Simulation summary

polar orthorhombic (Pca21) HfO2 with Sn on 6.25% of the cation sites, (001) film at 0% biaxial strain, one quasi-random Hf30Sn2O64 cell, single domain, axis 1 the long one and 3 along the polarization as counted from fluorite; r²SCAN+rVV10 (remark: not checked against measurements); 33 component of the piezoelectric stress tensor e -1.61 C m⁻²; 31 component of the piezoelectric stress tensor e -2.00 C m⁻²; 32 component of the piezoelectric stress tensor e -1.56 C m⁻²; 15 component of the piezoelectric stress tensor e -0.32 C m⁻²; 24 component of the piezoelectric stress tensor e 0.55 C m⁻²
Sc,H-codoped polar orthorhombic ZrO₂ (Pca2₁) with Sc on 3.12% of cation sites and H on 1.56% of anion sites, 0 GPa, Zr₃₁ScO₆₃H quasirandom supercell, single configuration, single domain, 1-axis on the long axis, 3-axis on the polarization vector as defined from cubic fluorite; r²SCAN (remark: not checked against measurements); 33 component of the piezoelectric stress tensor e -1.38 C m⁻²; 31 component of the piezoelectric stress tensor e -1.84 C m⁻²; 32 component of the piezoelectric stress tensor e -1.83 C m⁻²; 15 component of the piezoelectric stress tensor e -0.30 C m⁻²; 24 component of the piezoelectric stress tensor e 0.69 C m⁻²
Pca2₁ HfO₂ with Ca on 3.12% and W on 3.12% of the cation sites, 0 GPa, Hf₃₀CaWO₆₄ quasirandom supercell, single configuration, single domain, 1-axis on the long axis, 3-axis on the polarization vector as defined from cubic fluorite; r²SCAN (remark: not checked against measurements); 33 component of the piezoelectric stress tensor e -1.37 C m⁻²; 31 component of the piezoelectric stress tensor e -2.29 C m⁻²; 32 component of the piezoelectric stress tensor e -1.56 C m⁻²; 15 component of the piezoelectric stress tensor e -0.35 C m⁻²; 24 component of the piezoelectric stress tensor e 0.63 C m⁻²
wurtzite AlN with Mg on 25% of the cation sites and Hf on 25% of the cation sites, with the dopants filling whole columns along c, stress-free, Al24Mg12Hf12N48 cell, single domain; PBEsol (remark: not checked against measurements); 33 component of the piezoelectric stress tensor e 3.16 C m⁻²; 31 component of the piezoelectric stress tensor e -0.87 C m⁻²; 15 component of the piezoelectric stress tensor e -0.20 C m⁻²; effective thin-film piezoelectric coefficient e31,f -3.02 C m⁻²
polar orthorhombic (Pca21) Hf0.5Zr0.5O2 with Ca on 3.12% of the cation sites and Ta on 6.25% of the cation sites, stress-free, one quasi-random Zr15Hf14Ta2CaO64 cell, single domain, axis 1 the long one and 3 along the polarization as counted from fluorite; HSE06 (remark: not checked against measurements); 33 component of the piezoelectric stress tensor e -1.31 C m⁻²; 31 component of the piezoelectric stress tensor e -2.04 C m⁻²; 32 component of the piezoelectric stress tensor e -1.59 C m⁻²; 15 component of the piezoelectric stress tensor e -0.30 C m⁻²; 24 component of the piezoelectric stress tensor e 0.64 C m⁻²
wurtzite GaN with Sr on 8.33% of the cation sites and Sn on 8.33% of the cation sites, stress-free, one quasi-random Ga40Sr4Sn4N48 cell, single domain; LDA (remark: not checked against measurements); 33 component of the piezoelectric stress tensor e 0.83 C m⁻²; 31 component of the piezoelectric stress tensor e -0.45 C m⁻²; 15 component of the piezoelectric stress tensor e -0.38 C m⁻²; effective thin-film piezoelectric coefficient e31,f -0.71 C m⁻²
o-HfO₂ (Pca21) with 12.5 cation % La filled layer by layer into adjacent cation planes stacked along [001] and compensating vacancies at 3.12% of the O positions, cell and ions relaxed to zero stress, Hf₂₈La₄O₆₂ cell, single-domain state, 1 along the long axis, 3 along P measured from the fluorite phase; LDA (remark: not checked against measurements; the polar phase is strongly distorted); 33 component of the piezoelectric stress tensor e -1.02 C m⁻²; 31 component of the piezoelectric stress tensor e -0.35 C m⁻²; 32 component of the piezoelectric stress tensor e -0.71 C m⁻²; 15 component of the piezoelectric stress tensor e -0.03 C m⁻²; 24 component of the piezoelectric stress tensor e 0.47 C m⁻²
polar orthorhombic (Pca21) ZrO2 with Mg on 6.25% of the cation sites and Ta on 12.5% of the cation sites, stress-free, one quasi-random Zr26Ta4Mg2O64 cell, single domain, axis 1 the long one and 3 along the polarization as counted from fluorite; PBEsol (remark: not checked against measurements); 33 component of the piezoelectric stress tensor e -1.60 C m⁻²; 31 component of the piezoelectric stress tensor e -1.97 C m⁻²; 32 component of the piezoelectric stress tensor e -1.81 C m⁻²; 15 component of the piezoelectric stress tensor e -0.27 C m⁻²; 24 component of the piezoelectric stress tensor e 0.77 C m⁻²
Al,H-codoped polar orthorhombic HfO₂ (Pca2₁) with Al on 6.25% of cation sites and H on 3.12% of anion sites, 0 GPa, Hf₃₀Al₂O₆₂H₂ quasirandom supercell, single configuration, single domain, 1-axis on the long axis, 3-axis on the polarization vector as defined from cubic fluorite; HSE06 (remark: not checked against measurements); 33 component of the piezoelectric stress tensor e -1.58 C m⁻²; 31 component of the piezoelectric stress tensor e -1.95 C m⁻²; 32 component of the piezoelectric stress tensor e -1.42 C m⁻²; 15 component of the piezoelectric stress tensor e -0.37 C m⁻²; 24 component of the piezoelectric stress tensor e 0.53 C m⁻²
polar orthorhombic (Pca21) Hf0.5Zr0.5O2 with Ba on 6.25% of the cation sites and compensating vacancies on 3.12% of the O sites, (111) film at 0% biaxial strain, one quasi-random Hf15Zr15Ba2O62 cell, single domain, axis 1 the long one and 3 along the polarization as counted from fluorite; r²SCAN (remark: not checked against measurements); 33 component of the piezoelectric stress tensor e -1.41 C m⁻²; 31 component of the piezoelectric stress tensor e -1.79 C m⁻²; 32 component of the piezoelectric stress tensor e -2.01 C m⁻²; 15 component of the piezoelectric stress tensor e -0.40 C m⁻²; 24 component of the piezoelectric stress tensor e 0.48 C m⁻²
Pca2₁ Hf₀.₅Zr₀.₅O₂ with Sr on 6.25% and Ta on 12.5% of the cation sites, 0 GPa, Hf₁₃Zr₁₃Ta₄Sr₂O₆₄ quasirandom supercell, single configuration, single domain, 1-axis on the long axis, 3-axis on the polarization vector as defined from cubic fluorite; HSE06 (remark: not checked against measurements); 33 component of the piezoelectric stress tensor e -1.34 C m⁻²; 31 component of the piezoelectric stress tensor e -2.80 C m⁻²; 32 component of the piezoelectric stress tensor e -2.00 C m⁻²; 15 component of the piezoelectric stress tensor e -0.34 C m⁻²; 24 component of the piezoelectric stress tensor e 0.75 C m⁻²
Y,H-codoped polar orthorhombic HfO₂ (Pca2₁) with Y on 3.12% of cation sites and H on 1.56% of anion sites, 0 GPa, Hf₃₁YO₆₃H quasirandom supercell, single configuration, single domain, 1-axis on the long axis, 3-axis on the polarization vector as defined from cubic fluorite; r²SCAN+rVV10 (remark: not checked against measurements); 33 component of the piezoelectric stress tensor e -1.37 C m⁻²; 31 component of the piezoelectric stress tensor e -1.50 C m⁻²; 32 component of the piezoelectric stress tensor e -1.42 C m⁻²; 15 component of the piezoelectric stress tensor e -0.21 C m⁻²; 24 component of the piezoelectric stress tensor e 0.61 C m⁻²
Sn-doped polar orthorhombic ZrO₂ (Pca2₁) with Sn on 6.25% of cation sites, single-domain (001) epitaxial film at +2% in-plane biaxial strain, single Zr₃₀Sn₂O₆₄ SQS, 1 ∥ long axis, 3 ∥ polarization defined relative to the fluorite phase; r²SCAN (remark: not checked against measurements); 33 component of the piezoelectric stress tensor e -2.31 C m⁻²; 31 component of the piezoelectric stress tensor e -3.79 C m⁻²; 32 component of the piezoelectric stress tensor e -2.34 C m⁻²; 15 component of the piezoelectric stress tensor e -0.65 C m⁻²; 24 component of the piezoelectric stress tensor e 0.50 C m⁻²
wurtzite Zn0.67Mg0.33O with Ca on 16.7% of the cation sites, stress-free, one quasi-random Zn24Mg16Ca8O48 cell, single domain; PBEsol (remark: not checked against measurements); 33 component of the piezoelectric stress tensor e 1.73 C m⁻²; 31 component of the piezoelectric stress tensor e -0.61 C m⁻²; 15 component of the piezoelectric stress tensor e -0.41 C m⁻²; effective thin-film piezoelectric coefficient e31,f -1.88 C m⁻²
wurtzite ZnO with Cd on 8.33% of the cation sites, (0001) film at +2% biaxial strain, one quasi-random Zn44Cd4O48 cell, single domain; r²SCAN+rVV10 (remark: not checked against measurements); 33 component of the piezoelectric stress tensor e 1.69 C m⁻²; 31 component of the piezoelectric stress tensor e -0.52 C m⁻²; 15 component of the piezoelectric stress tensor e -0.45 C m⁻²; effective thin-film piezoelectric coefficient e31,f -1.62 C m⁻²
Pca2₁ HfO₂ with Sr on 3.12% and Ta on 6.25% of the cation sites, 0 GPa, Hf₂₉Ta₂SrO₆₄ quasirandom supercell, single configuration, single domain, 1-axis on the long axis, 3-axis on the polarization vector as defined from cubic fluorite; r²SCAN+rVV10 (remark: not checked against measurements); 33 component of the piezoelectric stress tensor e -1.41 C m⁻²; 31 component of the piezoelectric stress tensor e -1.70 C m⁻²; 32 component of the piezoelectric stress tensor e -1.46 C m⁻²; 15 component of the piezoelectric stress tensor e -0.22 C m⁻²; 24 component of the piezoelectric stress tensor e 0.69 C m⁻²